Task: estimate the HSE06 on r2SCAN geometries result for an O atom (bonded to 1 In and 2 Ga; to 1 In and 3 Ga without the defect; 3.66 Å from the defect) at interstitial H (charge -1; as H on metal; nearest metals Ga at 1.5 Å, Ga at 2.6 Å, Ga at 2.7 Å, In at 2.8 Å and Ga at 3.1 Å) in amorphous indium gallium oxide with an atomic In:Ga ratio of 1:5 (remark: such values missed their lab check; a learned potential made the glass; usually not the lowest form at this charge; includes a lasting rearrangement of the glass).
Answer: quadrupole coupling C_Q of ¹⁷O 3.45 MHz

Q: What does LAK on r2SCAN geometries give for an O atom (bonded to 3 In at 2.03 to 2.06 Å) in amorphous-phase In<sub>2</sub>O<sub>3</sub> (non-defective cell, melt-quench realization 6) (remark: such values missed their lab check; a learned potential made the glass)?
A: The quadrupole coupling C_Q of ¹⁷O is 4.25 MHz.

Task: estimate the LAK on r2SCAN geometries result for an O atom (of a hydroxyl; neighbours Ga at 2.05 Å (which has 6 O), In at 2.15 Å (6 O); H at 0.973 Å; 0.97 Å from the defect) at interstitial H (charge +1; as a hydroxyl; nearest metals Ga at 2.2 Å, In at 2.6 Å, In at 3.0 Å, Ga at 3.1 Å and In at 3.2 Å) in amorphous indium gallium oxide with an atomic In:Ga ratio of 3:1 (remark: such values missed their lab check; a learned potential made the glass; the sign means little, as η is near 1).
Answer: quadrupole coupling C_Q of ¹⁷O -6.07 MHz and field-gradient asymmetry η 0.92

Task: estimate the LAK on r2SCAN geometries result for an O atom (bonded to 1 In and 2 Ga at 1.88 to 2.23 Å) in In-Ga-Zn oxide (amorphous, 2:3:1 metal atomic ratio) (non-defective cell, melt-quench realization 8) (remark: such values missed their lab check; a learned potential made the glass).
Answer: quadrupole coupling C_Q of ¹⁷O 4.58 MHz

Task: estimate the r²SCAN result for an O atom (bonded to 1 In and 3 Zn; 3.51 Å from the defect) at an O vacancy holding one H (charge +1; as H on metal; the missing O was bonded to 1 In, 1 Ga and 1 Zn; nearest metals Ga at 1.8 Å, Zn at 2.3 Å, In at 2.6 Å, Ga at 3.2 Å and Zn at 3.3 Å) in In-Ga-Zn oxide (amorphous, 1:2:1 metal atomic ratio) (remark: such values missed their lab check; a learned potential made the glass).
Answer: quadrupole coupling C_Q of ¹⁷O 3.36 MHz and field-gradient asymmetry η 0.56

Q: What does r2SCAN with semicore states give for an O atom (bonded to 1 Ga and 3 Zn at 1.83 to 2.20 Å) in amorphous gallium zinc oxide with an atomic Ga:Zn ratio of 1:5 (non-defective cell, melt-quench realization 3) (remark: such values missed their lab check; a learned potential made the glass)?
A: The quadrupole coupling C_Q of ¹⁷O is 5.17 MHz.

Task: estimate the HSE06 on r2SCAN geometries result for an O atom (bonded to 3 Ga and 1 Zn; to 2 Ga and 1 Zn without the defect; 2.44 Å from the defect) at interstitial H (charge -1; as H on metal; nearest metals Ga at 1.6 Å, Ga at 2.0 Å, Ga at 2.5 Å, Ga at 3.1 Å and Zn at 3.4 Å) in amorphous gallium zinc oxide with an atomic Ga:Zn ratio of 2:1 (remark: such values missed their lab check; a learned potential made the glass; usually not the lowest form at this charge).
Answer: quadrupole coupling C_Q of ¹⁷O 2.60 MHz

Q: What does r²SCAN give for an O atom (bonded to 2 In and 1 Ga; 4.00 Å from the defect) at an O vacancy (charge 0; the missing O was bonded to 3 Ga; nearest metals Ga at 2.2 Å, Ga at 2.3 Å, Ga at 2.3 Å, Zn at 2.8 Å and Ga at 3.1 Å) in In-Ga-Zn oxide (amorphous, 1:4:1 metal atomic ratio) (remark: such values missed their lab check; a learned potential made the glass; includes a lasting rearrangement of the glass)?
A: The quadrupole coupling C_Q of ¹⁷O is 5.41 MHz and the field-gradient asymmetry η is 0.24.

Q: What does HSE06 on r2SCAN geometries give for an O atom (bonded to 1 In and 2 Ga; 3.90 Å from the defect) at interstitial H (charge -1; as H on metal; nearest metals Ga at 1.6 Å, In at 2.5 Å, Ga at 2.7 Å, Ga at 2.8 Å and In at 3.5 Å) in amorphous indium gallium oxide with an atomic In:Ga ratio of 1:2 (remark: such values missed their lab check; a learned potential made the glass; usually not the lowest form at this charge; includes a lasting rearrangement of the glass)?
A: The quadrupole coupling C_Q of ¹⁷O is 3.83 MHz.

Task: estimate the HSE06 on r2SCAN geometries result for an O atom (bonded to 3 In; 3.16 Å from the defect) at an O vacancy holding one H (charge +1; as H on metal; the missing O was bonded to 2 In and 2 Zn; nearest metals Zn at 2.0 Å, In at 2.1 Å, In at 2.1 Å, Ga at 3.7 Å and Ga at 3.7 Å) in In-Ga-Zn oxide (amorphous, 5:1:6 metal atomic ratio) (remark: such values missed their lab check; a learned potential made the glass; includes a lasting rearrangement of the glass).
Answer: quadrupole coupling C_Q of ¹⁷O 4.62 MHz

Q: What does LAK on r2SCAN geometries give for an O atom (bonded to 1 In and 3 Zn; 3.45 Å from the defect) at an O vacancy (charge 0; the missing O was bonded to 1 In and 3 Zn; nearest metals In at 1.7 Å, Zn at 1.8 Å, Zn at 2.1 Å, Zn at 2.5 Å and In at 3.3 Å) in amorphous indium zinc oxide with an atomic In:Zn ratio of 1:3 (remark: such values missed their lab check; a learned potential made the glass; it may ionize in a larger cell)?
A: The quadrupole coupling C_Q of ¹⁷O is 2.10 MHz.

Q: What does HSE06 on r2SCAN geometries give for an O atom (bonded to 2 In and 1 Ga; 3.56 Å from the defect) at interstitial H (charge -1; as a hydroxyl; nearest metals In at 2.6 Å, In at 2.6 Å, Ga at 2.7 Å, In at 2.7 Å and Ga at 3.0 Å) in amorphous In-Ga-Zn oxide (In:Ga:Zn = 3:2:1) (remark: such values missed their lab check; a learned potential made the glass; it may ionize in a larger cell; metals trap two of the electrons, and in HSE06 such forms are almost never as stable as charge +1)?
A: The quadrupole coupling C_Q of ¹⁷O is 4.80 MHz.